Computed values

Within DFT-HSE06, a pair made of a Si vacancy and a substitutional B impurity at the Si site in zinc blende SiGe (an ordered alloy, net spin 1 μB at charge -2 and 0 μB at charge -3) (remark: the spin is unsure; the same atoms are lower as another defect; the pair isn't bound at some charges) is found to have a mass-weighted displacement ΔQ between the charge states (-2/-3) of 3.57 amu^½ Å and a largest displacement of an atom between the charge states (-2/-3) of 0.23 Å. Within harmonic transition-state theory on r2SCAN+rVV10//rev-vdW-DF2, the reaction SiH3Cl* → SiH3* + Cl* on Si-terminated IrSi(011) (axes b < a < c) precovered with 4.4 PF3 per nm² (1.57 nm² cell) (remark: the same calculation in rev-vdW-DF2 missed its lab check on clean surfaces' barriers; only an estimate, as no saddle converged) is found to have a log10 of the forward rate constant in s⁻¹ (200 °C) of 8.3, a log10 of the forward rate constant in s⁻¹ (300 °C) of 8.6, a log10 of the forward rate constant in s⁻¹ (400 °C) of 8.8 and a log10 of the reaction probability per collision from the gas (300 °C, if the layer doesn't block it) of -4.0. Within HSE06-D3//r2SCAN+rVV10, SiH2(NEt2)2 adsorbed on hydroxylated bixbyite In2O3(111), with 3.4 bridging OH per nm² (coverage 0.56 per nm², intact) (remark: not checked against measurements; at best metastable, as a reacted form is lower in r2SCAN+rVV10; a bond of the surface opens) is found to have an adsorption energy (negative if bound) of -1.81 eV. Within r2SCAN-D4//ωB97X-D3(BJ), the gas-phase dissociative ionization e⁻ + Hf(NMe2)3(NSi2H6) → Hf(NMe2)2(NSi2H6) + NMe2⁺ (rearranged) + 2 e⁻ (remark: not checked against measurements) is found to have a thermochemical threshold energy at 0 K of 9.86 eV. Within rev-vdW-DF2, the reaction Mo(CH2CHCH2)Cp(CO)2* → Mo(cyclo[CCHCHCHCH])(CH2CHCH2)(CO)2* + H* on Mo(321) precovered with 6.6 CO per nm² (1.67 nm² cell) (remark: this method missed its lab check on clean surfaces' barriers; the barrier may be far too high, as the path may not begin at the reactant's lowest pose; the barrier may be too low, as DFT didn't follow the whole path; the clean surface was searched harder than the layer) is found to have an energy of the transition state less that on the clean surface, both relative to the gas of 2.60 eV. interstitial O at the coincidence interface of Pnma NiSi(010) with two sheets of graphene (one solute atom per 1.13 nm², matched at 4:21 surface cells, rotated by 12.6°, graphene strained by 2.4% and 1%) was studied in r2SCAN+rVV10 (remark: not checked against measurements; an idealized interface, with no sites tried inside the graphene), where its segregation energy from its most stable form, which pushes one Ni off its site into an interstice, in bulk NiSi (negative if bound) (most stable site) equals -3.52 eV. Within DFT-PBEsol, an interstitial Ni atom in α-Al₂O₃ (space group R-3c) (neutral) is found to have a distance from Ni to O (the nearest O) of 1.83 Å, a stretching force constant between Ni and O (the nearest O) of 15.9 eV/Å², a distance from Ni to O (the 2nd nearest O) of 1.84 Å, a stretching force constant between Ni and O (the 2nd nearest O) of 15.0 eV/Å², a distance from Ni to Al (the nearest Al) of 2.16 Å and a stretching force constant between Ni and Al (the nearest Al) of 10.6 eV/Å². Within HISS + one-dimensional multiphonon theory with HSE06 coupling, antisite B on the N sublattice in h-BN (space group P6₃/mmc) (net spin 1 μB at charge -1 and 0 μB at charge -2) (remark: one vibration describes it poorly; the repulsion is overstated; such values missed their lab check badly, and real capture can be far faster) is found to have a direct multiphonon capture cross-section at 300 K (electron capture at charge -1) of 2.1e-19 cm².